Computed values

Si in C2/m, at 1 GPa by DFT (r2SCAN) => lowest zone-center optical phonon frequency (negative if imaginary) 95.74 cm-1, average κ_L at 300 K 64.16 W/(m·K), average κ_L at 300 K (isotopically pure) 66.72 W/(m·K); vs measured: Si (diamond, Fd-3m) at ambient pressure: thermal conductivity 1.57 W/(cm K)
CsPbO6I in P312, trigonal, at a pressure of 10 GPa by DFT (PBEsol) => lowest zone-center optical phonon frequency (negative if imaginary) 46.04 cm-1, mean electronic dielectric constant ε_∞ 3.861, static refractive index n(0) averaged over directions 1.965
MgCN2 in P63/mmc, hexagonal by DFT (PBEsol) => lowest zone-center optical phonon frequency (negative if imaginary) 31.52 cm-1, average κ_L at 300 K 21.66 W/(m·K), lattice thermal conductivity perpendicular to the c axis at 300 K 21.39 W/(m·K), lattice contribution to the c-axis thermal conductivity at 300 K 22.21 W/(m·K), average κ_L at 300 K (isotopically pure) 22.26 W/(m·K)
CrCdAlF6 in P312, trigonal, at the lattice parameters of CrCdInF6 by hybrid DFT (HSE06) => lowest zone-center optical phonon frequency (negative if imaginary) -102.5 cm-1
Nb3VP4 in P3m1, trigonal, at the lattice parameters of Hf3VP4 by DFT (r2SCAN) => lowest zone-center optical phonon frequency (negative if imaginary) 57.35 cm-1
SnWMoS6 in Cm, +1% uniaxial strain along [010] by r²SCAN+D3(BJ) => lowest zone-center optical phonon frequency (negative if imaginary) 44.38 cm-1
NiCo2Pt in P4/mmm, tetragonal by DFT (r2SCAN) => lowest zone-center optical phonon frequency (negative if imaginary) 130.9 cm-1
wolframite-type NiMoO4 in P2/c, -3% biaxial strain in the (001) plane, other dimensions held by DFT (PBEsol) (remark: not the ground state) => lowest zone-center optical phonon frequency (negative if imaginary) 125.8 cm-1
In4SSe in C2/m by hybrid DFT (HSE06) => lowest zone-center optical phonon frequency (negative if imaginary) 37.87 cm-1
CrIn2SbO8 in Cmmm, orthorhombic by DFT (r2SCAN) => lowest zone-center optical phonon frequency (negative if imaginary) 73.34 cm-1
TiTaCu in P4/nmm, tetragonal by DFT (r2SCAN) => lowest zone-center optical phonon frequency (negative if imaginary) 101.8 cm-1
Ni2SnSb in R-3m, rhombohedral by MACE-MPA-0 (machine-learned potential) => lowest zone-center optical phonon frequency (negative if imaginary) 72.50 cm-1
chalcopyrite CdSnAs2 by PET-OMat-S (machine-learned potential) => lowest zone-center optical phonon frequency (negative if imaginary) 32.15 cm-1
zinc blende GaAs, +3.6% [111] uniaxial strain, lateral dimensions fixed by Tersoff (force field) => lowest zone-center optical phonon frequency (negative if imaginary) 330.0 cm-1
Cu2In in Cmcm, +1.5% biaxial strain in the (001) plane by hybrid DFT (HSE06) => lowest zone-center optical phonon frequency (negative if imaginary) 67.35 cm-1
BeCdZn2Se4 in Cm by DFT (PBEsol) => lowest zone-center optical phonon frequency (negative if imaginary) 44.41 cm-1, mean electronic dielectric constant ε_∞ 7.183, static refractive index n(0) averaged over directions 2.680